Computed values

Q: What does DFT-HSE06 give for the Fe$_{\mathrm{i}}$ defect in α-Al$_2$O$_3$ in R$\bar{3}$c, rhombohedral (spin-polarized, total moment 1 μB at charge state +3 and 0 μB at charge state +2) (remark: the spin is unsure; such values missed their lab check)?
A: The emission bandwidth at 0 K for electron capture by a center of charge +3 is 0.75 eV.

Task: estimate the DFT-r2SCAN result for a Zn atom (bonded to 3 O; to 4 O without the defect; 1.44 Å from the defect) at an O vacancy (charge 0; the missing O was bonded to 2 In and 2 Zn; nearest metals Zn at 1.4 Å, In at 1.8 Å, Zn at 1.9 Å, In at 2.5 Å and In at 3.5 Å) in amorphous InGaZnO_x (In/Ga/Zn molar ratio 2/1/3) (remark: such values missed their lab check; a learned potential made the glass).
Answer: ⁶⁷Zn quadrupolar coupling constant C_Q -15.8 MHz and electric field gradient asymmetry parameter 0.75